DFT results

According to DFT (r2SCAN), orthorhombic NaCo3O6 (Cmcm) has a cell volume per atom of 11.3 Å³/atom.
At the DFT (r2SCAN) level, tetragonal Mg10Ni3Pt27 (I4/m) (remark: the magnetic order is undecided) shows a maximum atomic magnetic moment μ_max of 0.88 Bohr magnetons, a saturation magnetic polarisation Js of 0.07 T, a magnitude of the spin polarisation P at the Fermi energy of 9 % and a magnetic energy difference ΔE = E_other − EFM (lowest-energy other order) of 1 meV per magnetic atom.
According to DFT (r2SCAN), monoclinic Ti(SO4)(OH)2 (P21/c) has a cell volume per atom of 12.2 Å³/atom.
At the DFT (r2SCAN) level, orthorhombic CsAg2VSe4 (Ama2) shows an ion-clamped dielectric constant (r²SCAN) of 5.92.
According to DFT (r2SCAN), the (02-21) surface plane of trigonal Ni2Ga2Al (P-3m1) (non-spin-polarized) has a work function φ of 4.32 eV.
According to r2SCAN+rVV10, monoclinic CuCrO4 (P21/c) (remark: the magnetic order is undecided) has a maximum atomic magnetic moment μ_max of 0.69 Bohr magnetons, a saturation magnetic polarisation Js of 0.16 T and a magnetic energy difference ΔE = E_other − EFM (lowest-energy other order) of 1 meV per magnetic atom.
At the DFT (r2SCAN) level, tetragonal CrFePt2 (I4/mmm) shows a heat of formation of -0.37 eV per atom.
At the r2SCAN+U+rVV10 level, the (101) surface of TlFe(CO3)(TeO3) (P1) (remark: perhaps lowered by a distortion) shows a surface energy γ of 0.46 J m-2.
At the DFT (r2SCAN) level, the (001) surface plane of monoclinic Hf3Sn2O8 (P21/c) shows a surface energy γ of 1.21 J m-2.
At the an optimally tuned hybrid (PBE-based) level, monoclinic ZnSc3InGa4TiO15 (C2) shows a tuned SR EXX fraction of 28.7 % and a Wannier spread Ω of the orbital used for tuning of 0.93 Å².
At the DFT (r2SCAN) level, BaGdO2F (Imma) shows a modulus of rigidity of 42 GPa and a Young's modulus (Y) of 110 GPa.
At the DFT (r2SCAN) level, orthorhombic MnFe2B (Pnma) shows a net magnetic moment μ of 1.95 μB/atom.
At the hybrid DFT (HSE06) level, SiC (Pa-3) shows a calculated minimum direct energy gap of 2.19 eV. Experiment gives SiC (cubic, F-43m) a smallest direct gap of 6.0 eV (300 K).
According to DFT (r2SCAN), tetragonal NiAgAl (P4mm) has a volumetric mass density of 7.86 g/cc, a ΔE vs. competing phases of 68 meV atom⁻¹, a cohesive energy (E_coh) of 4.09 eV per atom and an electronic density of states at the Fermi level N(EF) of 0.36 per eV per atom.
According to derived from HSE06, and from the study of self-trapping (r2SCAN, with the carrier's self-interaction removed), with any spin-orbit correction, monoclinic Ba2Sr(O2)3 (C2/m) has a calculated Eg (incl. any SOC shift) − STH level depth of 1.68 eV.
At the hybrid DFT (HSE06) level, 3R-YCuO2 shows a calculated minimum direct energy gap of 4.02 eV, a calculated band-gap energy (incl. SOC) of 3.92 eV, a volumetric mass density of 5.00 g/cc and a ΔE vs. competing phases of -16 meV atom⁻¹. When YCuO2 (phase not stated) is measured, the optical gap is 3.5 eV.
At the DFT (r2SCAN) level, tetragonal KTi9NbGa26O5 (I4mm) shows a heat of formation of -0.83 eV per atom.
According to DFT (r2SCAN), orthorhombic Ga2IrO6 (Pnnm) has a heat of formation of -1.36 eV per atom.
According to DFT (r2SCAN), Li6Mg6In6Te17Se (P1) has a volumetric mass density of 4.33 g/cc, a ΔE vs. competing phases of 28 meV atom⁻¹ and a cohesive energy (E_coh) of 2.96 eV per atom.
At the hybrid DFT (HSE06) level, tetragonal ordered Mg0.5Cd0.25Zn0.25O (I-42m) shows a calculated minimum direct energy gap of 3.00 eV, a calculated band-gap energy (incl. SOC) of 2.99 eV, a volumetric mass density of 4.69 g/cc and a ΔE vs. competing phases of 76 meV atom⁻¹.
According to DFT (r2SCAN), the (110) surface plane of tetragonal LiAl2VN4 (I-42m) has a VBM depth below vacuum of 6.83 eV.
According to DFT (r2SCAN), Ca4Ta2O9 (P21/c) has a Young's modulus (Y) of 196 GPa.
According to DFT (r2SCAN), orthorhombic Ag3As2O7 (Pnma) has a net magnetic moment μ of 0.05 μB/atom.
At the DFT (r2SCAN) level, monoclinic CoNi3Pt2 (C2/m) shows a heat of formation of -0.01 eV per atom.
At the hybrid DFT (HSE06) level, MgMnO4 (P-1) shows a calculated minimum direct energy gap of 1.19 eV.
At the DFT (r2SCAN) level, rhombohedral As2S9 (R32) shows a heat of formation of -0.03 eV per atom.
According to HSE06, as a correction to r2SCAN+rVV10, the (100) surface plane of cubic CaDy2O4 (Fd-3m) (against: CdTe) (remark: 4f levels left out) has an ionization energy I from DFT-HSE06 of 5.95 eV and an electron affinity (EA) from the HSE06 hybrid functional of 0.28 eV.
At the the study of adsorption in HSE06+D4 (starting from r2SCAN's structures) level, the (110) surface plane of orthorhombic Bi12MnO20 (I222) (slab: large) shows a HSE06-D4 adsorption energy of NH3 of -0.70 eV.
At the DFT (r2SCAN) level, triclinic LiHgSi3B3O12 (P-1) shows a volumetric mass density of 3.99 g/cc, a ΔE vs. competing phases of 55 meV atom⁻¹ and a cohesive energy (E_coh) of 5.95 eV per atom.
According to r2SCAN+rVV10, HfIn14Sb15 (I-4) has a volumetric mass density of 5.75 g/cc, a ΔE vs. competing phases of 71 meV atom⁻¹, a cohesive energy (E_coh) of 3.02 eV per atom and an electronic density of states at the Fermi level N(EF) of 0.07 per eV per atom.
According to DFT (r2SCAN), triclinic Ba8Ta16PoO24(PO3)(PO4)15 (P1) has a cell volume per atom of 14.3 Å³/atom.
According to DFT (r2SCAN), Ti8N5 (P-4m2) has a net magnetic moment μ of 0.00 μB/atom.